First-principles data

[DD-PBE0 on HSE06 geometries] wurtzite AlN (space group P63mc), Li on Al's site next to Li on Al's site, charge -1, spin 1/2, about C1 symmetry, nucleus: N with 1 N at 1.40 Å, 2 Al at 1.93 to 1.94 Å and 1 Li at 2.03 Å, 1.4 Å from the atom with the most spin (remark: the ground state is unsure; the sign means little, as η is near 1): quadrupolar coupling constant CQ for nitrogen-14 = -4.17 MHz
[r²SCAN on HSE06 geometries] cubic BN, B-site Mg next to a B vacancy, charge -1, spin 1/2, about C1 symmetry, nucleus: N with 3 B at 1.51 to 1.53 Å, with the most spin (remark: the ground state is unsure): quadrupolar coupling constant CQ for nitrogen-14 = 1.56 MHz, integrated spin magnetization in the atom's Voronoi volume = 0.540 electrons
[r²SCAN on HSE06 geometries] GaN, Ga-site Co, charge +1, spin 5/2, about C3v symmetry, nucleus: N with 1 Co at 1.91 Å and 3 Ga at 1.98 to 1.99 Å, 1.91 Å from the atom with the most spin, mean of 3 alike: quadrupolar coupling constant CQ for nitrogen-14 = -0.08 MHz, integrated spin magnetization in the atom's Voronoi volume = 0.354 electrons